O3 Pd1 Sr2, (001) film, approximately 13 Å thick, with Ba on the outermost Sr sites
functional: HSE06@PBE
ionization potential: 3.36 eV

ordered Ge0.25Si0.75(11-20) surface in #156, film thickness: 3.9 Å, termination: H
functional: PBE
ionization potential: 5.59 eV